First-principles data

## Ba-Mg-Ag-In compound BaMgAg2In (space group I-4m2, no. 119)
GGA-PBEsol results
ab-plane ρ × λ: 13.14 10⁻¹⁶ Ω m²
c-axis resistivity–mean free path product: 22.85 10⁻¹⁶ Ω m²
VRH Poisson's ratio: 0.362
polycrystalline longitudinal sound velocity: 3.229 km s⁻¹
isotropic aggregate VS: 1.501 km s⁻¹
Debye temperature from elastic constants: 170.7 K

## α-Ti (space group P63/mmc)
LDA results
ab-plane ρ × λ: 11.97 10⁻¹⁶ Ω m²
c-axis resistivity–mean free path product: 9.305 10⁻¹⁶ Ω m²

## platinum palladium nickel silicide PtPdNi2Si2 (space group P4mm, no. 99)
GGA-PBEsol results
ab-plane ρ × λ: 24.76 10⁻¹⁶ Ω m²
c-axis resistivity–mean free path product: 34.46 10⁻¹⁶ Ω m²
VRH Poisson's ratio: 0.348
polycrystalline longitudinal sound velocity: 5.530 km s⁻¹
isotropic aggregate VS: 2.669 km s⁻¹
Debye temperature from elastic constants: 385.2 K

## lanthanum ruthenium rhodium phosphide LaRuRhP2 (space group I-4m2, no. 119)
GGA-PBEsol results
ab-plane ρ × λ: 20.57 10⁻¹⁶ Ω m²
c-axis resistivity–mean free path product: 15.74 10⁻¹⁶ Ω m²
VRH Poisson's ratio: 0.290
polycrystalline longitudinal sound velocity: 5.167 km s⁻¹
isotropic aggregate VS: 2.810 km s⁻¹
Debye temperature from elastic constants: 361.3 K

## Mo-Cu-Al compound MoCuAl4 (space group I4/mmm, no. 139)
GGA-PBEsol results
ab-plane ρ × λ: 28.27 10⁻¹⁶ Ω m²
c-axis resistivity–mean free path product: 18.17 10⁻¹⁶ Ω m²
VRH Poisson's ratio: 0.235
polycrystalline longitudinal sound velocity: 6.965 km s⁻¹
isotropic aggregate VS: 4.101 km s⁻¹
Debye temperature from elastic constants: 522.7 K

## SrGa2 (strontium digallide) (space group P6/mmm, no. 191), at the lattice parameters of LaGa2
r²SCAN results
ab-plane ρ × λ: 17.28 10⁻¹⁶ Ω m²
c-axis resistivity–mean free path product: 26.35 10⁻¹⁶ Ω m²

## Ba-Cu-Ni compound BaCu2Ni (space group R3m, no. 160), at the lattice parameters of BaIr2Ni
GGA-PBEsol results
ab-plane ρ × λ: 10.77 10⁻¹⁶ Ω m²
c-axis resistivity–mean free path product: 35.02 10⁻¹⁶ Ω m²

## ordered BaGe1.5Si0.5 (space group P-6m2, no. 187)
GGA-PBEsol results
ab-plane ρ × λ: 17.02 10⁻¹⁶ Ω m²
c-axis resistivity–mean free path product: 32.05 10⁻¹⁶ Ω m²
VRH Poisson's ratio: 0.347

## Zr-Ru-Au compound ZrRuAu2 (space group P4/mmm, no. 123)
r²SCAN results
ab-plane ρ × λ: 43.41 10⁻¹⁶ Ω m²
c-axis resistivity–mean free path product: 49.60 10⁻¹⁶ Ω m²

## CaLuTeSe (space group R3m)
r²SCAN results
ab-plane ρ × λ: 17.48 10⁻¹⁶ Ω m²
c-axis resistivity–mean free path product: 30.89 10⁻¹⁶ Ω m²

## anti-CdI2-type Ti2O (space group P-3m1)
r²SCAN results
ab-plane ρ × λ: 21.21 10⁻¹⁶ Ω m²
c-axis resistivity–mean free path product: 11.02 10⁻¹⁶ Ω m²

## Ni-Cu-Al compound NiCuAl2 (space group P3m1, no. 156)
r²SCAN results
ab-plane ρ × λ: 10.61 10⁻¹⁶ Ω m²
c-axis resistivity–mean free path product: 9.017 10⁻¹⁶ Ω m²

## Ba-Ga compound Ba2Ga (space group I4/mcm, no. 140)
GGA-PBEsol results
ab-plane ρ × λ: 29.79 10⁻¹⁶ Ω m²
c-axis resistivity–mean free path product: 21.47 10⁻¹⁶ Ω m²
VRH Poisson's ratio: 0.287
polycrystalline longitudinal sound velocity: 2.589 km s⁻¹
isotropic aggregate VS: 1.415 km s⁻¹
Debye temperature from elastic constants: 136.4 K

## TaCu2 (space group I4/mmm)
BEEF-vdW results
ab-plane ρ × λ: 5.266 10⁻¹⁶ Ω m²
c-axis resistivity–mean free path product: 8.199 10⁻¹⁶ Ω m²

## La-Zn-Ga compound LaZnGa2 (space group R-3m, no. 166), at the lattice parameters of LaAuGa2
GGA-PBEsol results
ab-plane ρ × λ: 20.39 10⁻¹⁶ Ω m²
c-axis resistivity–mean free path product: 17.29 10⁻¹⁶ Ω m²

## Mo (molybdenum), uniaxial strain ∥ [001]: +3%
AM05 results
ab-plane ρ × λ: 6.017 10⁻¹⁶ Ω m²
c-axis resistivity–mean free path product: 5.984 10⁻¹⁶ Ω m²
strain-induced change in total energy: 17.83 meV/atom
uniaxial tensile stress (negative in compression): 11.74 GPa

## W-Mo-Ru compound WMoRu (space group P4/nmm, no. 129)
GGA-PBEsol results
ab-plane ρ × λ: 8.826 10⁻¹⁶ Ω m²
c-axis resistivity–mean free path product: 19.23 10⁻¹⁶ Ω m²
VRH Poisson's ratio: 0.355
polycrystalline longitudinal sound velocity: 5.366 km s⁻¹
isotropic aggregate VS: 2.547 km s⁻¹
Debye temperature from elastic constants: 345.3 K

## hafnium gallium carbide Hf2GaC (space group R3m, no. 160)
r²SCAN results
ab-plane ρ × λ: 14.47 10⁻¹⁶ Ω m²
c-axis resistivity–mean free path product: 110.7 10⁻¹⁶ Ω m²
energy difference ΔE with respect to the P63/mmc phase: 37.21 meV/atom

## CsCl-type ruthenium aluminide, uniaxial strain ∥ [001]: -2.4%
r2SCAN+SOC results
ab-plane ρ × λ: 5.873 10⁻¹⁶ Ω m²
c-axis resistivity–mean free path product: 5.312 10⁻¹⁶ Ω m²
strain-induced change in total energy: 6.409 meV/atom
uniaxial tensile stress (negative in compression): -6.460 GPa

## tungsten phosphide W2P3 (space group P-6m2, no. 187)
GGA-PBEsol results
ab-plane ρ × λ: 20.14 10⁻¹⁶ Ω m²
VRH Poisson's ratio: 0.283
polycrystalline longitudinal sound velocity: 5.703 km s⁻¹
isotropic aggregate VS: 3.137 km s⁻¹
Debye temperature from elastic constants: 418.6 K

## calcium lutetium sulfide CaLuS2 (space group R-3m, no. 166)
r²SCAN results
ab-plane ρ × λ: 14.56 10⁻¹⁶ Ω m²
c-axis resistivity–mean free path product: 21.32 10⁻¹⁶ Ω m²

## Sc2P (space group P4/nmm)
GGA-PBEsol results
ab-plane ρ × λ: 11.20 10⁻¹⁶ Ω m²
c-axis resistivity–mean free path product: 76.91 10⁻¹⁶ Ω m²
VRH Poisson's ratio: 0.217
polycrystalline longitudinal sound velocity: 7.220 km s⁻¹
isotropic aggregate VS: 4.341 km s⁻¹
Debye temperature from elastic constants: 546.3 K

## In (indium) (space group I4/mmm, no. 139), ε = +2% along [001], all other strain components zero
GGA-PBEsol results
ab-plane ρ × λ: 7.683 10⁻¹⁶ Ω m²
c-axis resistivity–mean free path product: 7.197 10⁻¹⁶ Ω m²

## HfNb2C3 (space group P-3m1)
GGA-PBEsol results
ab-plane ρ × λ: 11.20 10⁻¹⁶ Ω m²
c-axis resistivity–mean free path product: 12.84 10⁻¹⁶ Ω m²
VRH Poisson's ratio: 0.212
polycrystalline longitudinal sound velocity: 7.701 km s⁻¹
isotropic aggregate VS: 4.658 km s⁻¹
Debye temperature from elastic constants: 681.3 K